Computed values

Within r2SCAN meta-GGA, a neutral gallium-on-magnesium antisite defect (Ga_Mg) (site 4 of 5) in Mg14GaSn [P4/mmm] (32-atom cell) is found to have a density of states within about 0.4 eV of the Fermi level of 0.391 states/eV per atom.

Within r2SCAN meta-GGA, B substituting for N (next to 6 Hf) in Hf4ZrTiN6 [P-1] (1 in 12) is found to have a density of states within about 0.4 eV of the Fermi level of 0.322 states/eV per atom.